DFT results

Within DFT (r2SCAN), ordered Hf0.5Ti1.5CoAu [Cm] is found to have a shortest Au–X distance (X in the first shell) of 2.703 angstrom and a maximum distance from Au to its first-shell neighbors of 2.851 angstrom. Within DFT (r2SCAN), Au2Ag3Pd5Mg2 [Cm] is found to have a shortest Au–X distance (X in the first shell) of 2.781 angstrom and a maximum distance from Au to its first-shell neighbors of 2.864 angstrom. ordered CaAuGa1.5Al0.5 [Cm] was studied in DFT (r2SCAN), where its shortest Au–X distance (X in the first shell) equals 2.641 angstrom and its maximum distance from Au to its first-shell neighbors equals 3.128 angstrom.